{"formula": "hexagonal HfTi5N6", "sg": "P-6m2, #187", "xc": "DFT-PBEsol", "near-Fermi-level density of states (DOS, window half-width ≈ 0.4 eV) [states/eV per atom]": 0.352}
{"formula": "Ti2TaMoCo8", "sg": "P3m1", "xc": "DFT-PBE", "near-Fermi-level density of states (DOS, window half-width ≈ 0.4 eV) [states/eV per atom]": 1.507, "spin polarization near E_F [%]": -9.61, "maximum local spin moment [μB]": 1.038}
{"formula": "HfW3O8", "sg": "C2/m", "xc": "PBE+rVV10L", "near-Fermi-level density of states (DOS, window half-width ≈ 0.4 eV) [states/eV per atom]": 0.433}
{"formula": "hexagonal KCoNiIn9", "sg": "P-6m2, #187", "case": "+2.4% biaxial strain in the (10-10) plane, other dimensions held", "xc": "DFT-PBE", "remark": "doubtful: the k-mesh, or the interpolation on it, may be too coarse", "near-Fermi-level density of states (DOS, window half-width ≈ 0.4 eV) [states/eV per atom]": 0.360}
{"formula": "PbRu3O8", "sg": "Cmmm", "case": "-1.5% biaxial strain in the (001) plane", "xc": "LDA (VWN)", "near-Fermi-level density of states (DOS, window half-width ≈ 0.4 eV) [states/eV per atom]": 0.585}
{"formula": "MoReS2Se2", "sg": "Cm", "xc": "PBE+D3(BJ)", "near-Fermi-level density of states (DOS, window half-width ≈ 0.4 eV) [states/eV per atom]": 0.402}
{"formula": "monoclinic Be2LiZnAl2", "sg": "Pm, #6", "case": "on the lattice of Be2CuZnAl2", "xc": "DFT-PBE", "near-Fermi-level density of states (DOS, window half-width ≈ 0.4 eV) [states/eV per atom]": 0.268}
{"formula": "trigonal TaW2CN2", "sg": "P3m1, #156", "case": "at 2 GPa", "xc": "DFT-PBE", "near-Fermi-level density of states (DOS, window half-width ≈ 0.4 eV) [states/eV per atom]": 0.499}
{"formula": "orthorhombic Nb3Ni2Al7", "sg": "Fmmm, #69", "xc": "r²SCAN+rVV10", "near-Fermi-level density of states (DOS, window half-width ≈ 0.4 eV) [states/eV per atom]": 0.874}
{"formula": "monoclinic RuCo2NiSi8", "sg": "C2/m, #12", "case": "at 9 GPa", "xc": "DFT-PBE", "near-Fermi-level density of states (DOS, window half-width ≈ 0.4 eV) [states/eV per atom]": 0.337}
{"formula": "orthorhombic HfTiOs2As2", "sg": "Amm2, #38", "case": "+0.5% biaxial strain in the (100) plane", "xc": "DFT (LDA)", "remark": "doubtful: the average over energy may be far from the value at the Fermi level itself, and can even change the other way", "near-Fermi-level density of states (DOS, window half-width ≈ 0.4 eV) [states/eV per atom]": 0.586}
{"formula": "CrRe2O9", "sg": "P4/mmm", "case": "on the lattice of WRe2O9", "xc": "DFT-PBEsol", "remark": "doubtful", "near-Fermi-level density of states (DOS, window half-width ≈ 0.4 eV) [states/eV per atom]": 0.256}